| compound | symmetry | case | method | remark | result |
|---|---|---|---|---|---|
| N on Si's site near the interface of pseudomorphic Si0.75Ge0.25 on Si(001) | - | 7.9 Å into the Si0.75Ge0.25 from interface 1, at a site bonded to 1 Ge + 3 Si | HSE | one site in one model; this method missed its lab check | vertical charge transition level above the Si0.75Ge0.25 VBM (charge 0 → -1) 0.82 eV; reorganisation energy released in charge state -1 after vertical charge transition from 0 0.24 eV; vertical charge transition level above the Si0.75Ge0.25 VBM (charge -1 → 0) 0.24 eV; reorganisation energy released in charge state 0 after vertical charge transition from -1 0.34 eV; offset ΔQ of the potential energy minima in the configuration coordinate diagram, 0/-1 3.3 amu^½ Å |
| clean Co(0001) | - | Al atom (bonded to 4 Co of the surface) of the adsorbed product of the step AlMe* → Al* + Me* (earlier: AlMe3 monomer dissociates at its bond to Me, then the fragment gives Me to the face), coverage 1.19 per nm² | r2SCAN+rVV10 | the product may have lower forms | shortest adsorbate–surface Al–Co distance 2.32 angstrom; length of the longest bond from aluminum to surface cobalt 2.86 angstrom; height above the topmost non-hydrogen atom of the adsorbate-free surface 1.9 angstrom |
| Al2SbAs | P-4m2 | Ta on Al's site, an ordered alloy | HSE | - | emission linewidth at room temperature for electron capture by the +1 charge state 0.20 eV |
| bare tetragonal SrTiO3(001), TiO2-ended | - | ordered monolayer of the carboxylic acid C19H38O2 (R-COOH → RCOO* + H*, R = octadecyl, H* on a surface anion), 3.3 molecules per nm², 1 per cell | BEEF-vdW on rev-vdW-DF2 geometries | this kind of calculation missed its lab check; such changes were mostly too negative | surface-dipole contribution to the work function change on coating (vacuum-level step, no band bending) -0.89 eV |
| isolated ZnO(100) slab of 8 cation planes built from the B1 (Fm-3m) phase | - | 2×2 cell, with 4 H2O taken up on each face per 36 Å² cell | r2SCAN+rVV10 | not checked against measurements; sensitive to the arrangement of H; the k-mesh can miss a band edge | ionization energy averaged over both surfaces 5.67 eV; electron affinity χ (two-surface average) 3.94 eV; calculated VBM–CBM gap (counting any surface states) 1.74 eV |
| 6-fold site of α-AlF3(01-12) | - | reaction Al* + 3 F* + 2 CO(g) → Al vacancy + AlF3(CO)2(g) at a top Al atom (originally bonded to 6 F), 1.92 nm² cell | HSE06-D3(BJ)//r2SCAN+rVV10 | not checked against measurements | ΔE_rxn per atom removed (overall reaction) 4.23 eV |
| Zn2SnO4 | P4122 | interstitial As | r2SCAN with HSE06 band edges + a hydrogenic model with r2SCAN's band mass | a lower state may be missing; the host's gap may be too narrow | (+/0) thermodynamic transition level above the valence band edge 3.24 eV; donor ionization energy (+/0) 0.03 eV |
| CH adsorbed on the Al-terminated (001) face of θ-CuAl2 after nitrogen preadsorption to 5.5 atoms per nm² | - | 1.46 nm² cell | rev-vdW-DF2 | the surface itself rearranges | net Bader charge of the adsorbate -2.07 e; ΔWF on adsorption -0.62 eV; ω_max of the adsorbate (harmonic) 2928 cm-1 |
| pentatitanium trisilicide | P63/mcm | S bound to the Si vacancy, S next to 9 Ti and 2 Si, including the vacancy's formation, S taken from S2 gas, removed Si referred to the pure element | r²SCAN | not checked against measurements | solution energy without ZPE correction -1.45 eV; ZPE-corrected solution energy -1.42 eV |
| polar Pca2₁ phase of HfO2 with 6.25 cat.% Nd and compensating vacancies on 1.56% of O sites | - | (111) film at +2% biaxial strain, one quasi-random Hf30Nd2O63 cell, uniform polarization reversal with the polar and spacer layers swapping roles | r2SCAN+rVV10 | not checked against measurements; another path to the same state is lower | polarization reversal barrier 65.7 meV per formula unit |
| FeF3 bulk | R-3c | etch reaction FeF3(s) + Hacac(g) → FeF2(acac)(g) + HF(g) | ωB97M-V//r2SCAN+rVV10 | only r2SCAN+rVV10 has a lab check's verdict | ΔE_rxn per atom removed (overall reaction) 1.89 eV |
| 4H-SiC | P63mc | B on Si's site next to Cl on C's site, 4H polytype, charge 0, on the C site with 4 Si at 1.88 to 1.90 Å and the Si site with 4 C at 1.88 to 1.89 Å, atom: B with 3 C at 1.64 to 1.65 Å, part of the defect | r2SCAN ΔSCF | such values missed their lab check, which had only other elements | ΔE_B(B 1s) relative to B_Si (q = -1) 0.47 eV; B 1s BE shift due to initial-state effects, relative to the B-on-Si defect at q = -1 0.95 eV; final-state contribution to the B 1s core-level shift relative to B on the Si site in charge state -1 -0.48 eV |
| rutile titania | - | F–F complex (FO–FO), charge +1, spin 1/2, about C1 symmetry, nucleus: Ti with 6 O at 2.01 to 2.04 Å, with the most spin | r2SCAN on HSE06 geometries | not checked against measurements; this charge is never the stable one | C_Q(⁴⁷Ti) 18.8 MHz |
| silicon | - | Fe–Au complex (Fe_i–Au_Si), charge 0, spin 3/2, about Cs symmetry, nucleus: Si with 4 Si at 2.34 to 2.40 Å and 1 Fe at 2.61 Å, 2.61 Å from the atom with the most spin | DD-PBE0 on HSE06 geometries | the isotropic part lacks core polarization | isotropic ²⁹Si hyperfine parameter A_iso -7.04 MHz; axial spin-dipolar term b of the ²⁹Si A-tensor (A∥ = a_iso + 2b) 1.03 MHz |
| the reaction SiH3CH3* → CH3* + SiH3* on Si-terminated Mo3Si(110) precovered with 3.7 PF3 per nm² | - | 1.35 nm² cell | rev-vdW-DF2 | this method missed its lab check on clean surfaces' barriers; the layer rearranges into a higher form than its reference, and a lower one may exist | activation barrier relative to the adsorbed reactant 1.15 eV; reverse barrier referenced to the products adsorbed separately 0.80 eV; saddle-point energy with respect to the gaseous reactant 0.18 eV; transition-state destabilisation relative to the clean surface, both energies referenced to the gas (positive = less stable) 0.72 eV |
| zircon-type ZrSiO4 | - | silicon–oxygen divacancy (VSi–VO), charge -1, spin 1/2, about C1 symmetry, nucleus: Zr with 8 O at 2.07 to 2.28 Å, 2.07 Å from the atom with the most spin | PBEsol on HSE06 geometries | this charge is never the stable one; the isotropic part is numerically unsure by about 3 MHz; the isotropic part lacks core polarization | a_iso(⁹¹Zr) 1.77 MHz |
| amorphous GeO2 network | - | one NH3 molecule, at one cell's lowest site, centred 2.58 Å from the nearest atom of the undisturbed glass, closest contact N to Ge 2.02 Å, at rest | r2SCAN+rVV10 | a learned potential made the glass | 7th highest harmonic normal-mode frequency of the gas species with the glass network fixed 830 cm-1; 8th highest harmonic normal-mode frequency of the gas species with the glass network fixed 770 cm-1; 9th highest harmonic normal-mode frequency of the gas species with the glass network fixed 440 cm-1; 10th highest harmonic normal-mode frequency of the gas species with the glass network fixed 250 cm-1; 11th highest harmonic normal-mode frequency of the gas species with the glass network fixed 200 cm-1; 12th highest harmonic normal-mode frequency of the gas species with the glass network fixed 170 cm-1 |
| gaseous La(vinyl)3 | - | name: trivinyllanthanum | binary-encounter-Bethe (BEB) theory on G0W0 levels//ωB97X-D3(BJ) | not checked against measurements | Maxwellian electron-impact ionization rate coefficient at T_e = 2 eV 1.2e-15 m³/s; Maxwellian electron-impact ionization rate coefficient at T_e = 3 eV 7.9e-15 m³/s; Maxwellian electron-impact ionization rate coefficient at T_e = 5 eV 4.2e-14 m³/s; Maxwellian electron-impact ionization rate coefficient at T_e = 10 eV 1.8e-13 m³/s |
| silicon carbodiimide nitride | Aea2 | Au at the Si position (AuSi) | DD-RSH-CAM | - | ZPL position for electron capture by a center of charge -1 4.08 eV; relaxation energy for electron capture in charge state -1 0.78 eV; mean energy of the phonons coupled to electron capture by a center of charge -1 104 meV; classical energy barrier to non-radiative electron capture by the defect in charge state -1 3.46 eV; vertical emission energy for radiative electron capture by the -1 state 3.29 eV; emission linewidth at room temperature for electron capture by the -1 charge state 0.68 eV |
| amorphous In-Zn oxide (In:Zn = 1:2) | - | O atom (bonded to 2 In and 2 Zn; 3.48 Å from the defect) at an O vacancy (charge +2; the missing O was bonded to 1 In and 3 Zn; nearest metals Zn at 2.5 Å, In at 2.8 Å, Zn at 2.9 Å, Zn at 3.0 Å and Zn at 3.1 Å) | r²SCAN | such values missed their lab check; a learned potential made the glass | ¹⁷O quadrupolar coupling constant C_Q -2.84 MHz; quadrupolar asymmetry parameter η_Q 0.21 |
| alpha-aluminum oxide | - | Si–Ca complex (SiAl–CaAl), charge -1, spin 1/2, about C1 symmetry, nucleus: Ca with 6 O at 2.06 to 2.29 Å, part of the defect, 3.1 Å from the atom with the most spin | DD-PBE0 on HSE06 geometries | this charge is never the stable one | calcium-43 NQCC -4.29 MHz; site spin magnetisation (Voronoi-cell integration) 0.000 electrons |
| P6_3mc AlN with a substitutional O_N concentration of 6.7×10²⁰ cm⁻³ (1.39% of N sites) | - | periodic array of neutral dopants, at the undoped r2SCAN lattice, no spin-orbit coupling | TASK on r2SCAN geometries | not checked against measurements; the Fermi level is uncertain; the sampled k-points may miss some valleys | E_F − E_CBM 0.708 eV |
| reactant complex (RC) of the oxidative addition Ru(CH2CHCH2)2(g) + NH3(g) → RuH(CH2CHCH2)2(NH2)(g) | - | singlet | ωB97X-D3(BJ) | - | length of the N–H bond that is cleaved in the reaction 1.02 angstrom; N–H Mayer BO (bond cleaved in the reaction) 0.97; Ru–N separation for the bond created by the reaction 2.20 angstrom; Mayer bond order for the ruthenium–nitrogen bond established in the course of the reaction 0.32; Ru–H separation for the bond created by the reaction 2.68 angstrom; Mayer bond order for the ruthenium–hydrogen bond established in the course of the reaction 0.00 |
| Ru2Al3 | I4/mmm | Y dissolved, rich limits set by the pure elements or spontaneous vacancies, ignoring other compounds | optB86b-vdW on r2SCAN geometries | the same calculation in r2SCAN missed its lab check; this route is in doubt | activation energy for Ru-vacancy-mediated diffusion at equilibrium under Ru-rich conditions, referenced to the most stable site 7.06 eV; Ru-rich equilibrium activation enthalpy of diffusion via V_Al, with its most stable site as the zero of energy 3.14 eV; Al-rich equilibrium activation enthalpy of diffusion via V_Ru, with its most stable site as the zero of energy 3.04 eV; activation energy for Al-vacancy-mediated diffusion at equilibrium under Al-rich conditions, referenced to the most stable site 4.69 eV |